First-principles data

SnMgO2, 2D slab, biaxial strain ε_∥ = +2% by r2SCAN -> E_strain 3.014 meV atom⁻¹, average in-plane stress σ_2D (+ tensile, − compressive) 1.913 N/m
triclinic BiSbSeTe2 in P1, triclinic, +2.25% shear deformation between [100] and [001] by PBE+D3(BJ) (remark: doubtful: it relaxed to a cell whose proportions differ from the given one's by over 8%) -> E_strain 1.935 meV atom⁻¹, shear stress 0.860 GPa